Simulation summary

[rev-vdW-DF2] Pb2SeCTe5 (space group P3m1), on the lattice of Sn2SeCTe5 (remark: doubtful: the result may have an error that comes from the set-up or the analysis): Pb-site bond distance averaged over the first neighbor shell = 3.140 Å
[DFT-PBEsol] Pb3Si5C4Ge4 (space group Pm): Pb-site bond distance averaged over the first neighbor shell = 2.371 Å
[DFT-PBEsol] GePb5C5Sn (space group Cm): Pb-site bond distance averaged over the first neighbor shell = 2.336 Å
[DFT-PBEsol] Pb3C2Ge (space group Cm): Pb-site bond distance averaged over the first neighbor shell = 2.338 Å
[DFT-PBE] Pb2STe (space group Pm): Pb-site bond distance averaged over the first neighbor shell = 2.837 Å
[DFT-PBE] Pb3N2P2 (space group Pm): Pb-site bond distance averaged over the first neighbor shell = 2.485 Å
[DFT (r2SCAN)] Pb2CGe (space group Cm): Pb-site bond distance averaged over the first neighbor shell = 2.366 Å
[rev-vdW-DF2] Pb3C5 (space group Cm): Pb-site bond distance averaged over the first neighbor shell = 2.539 Å
[rVV10] Pb4S2TeSe (space group Pm) (remark: doubtful: the result may have an error that comes from the set-up or the analysis): Pb-site bond distance averaged over the first neighbor shell = 3.051 Å
[DFT-PBE] GePb3C6 (space group Cm): Pb-site bond distance averaged over the first neighbor shell = 2.601 Å
[DFT-PBEsol] Sn2Pb4Se3Te3 (space group Cm): Pb-site bond distance averaged over the first neighbor shell = 3.128 Å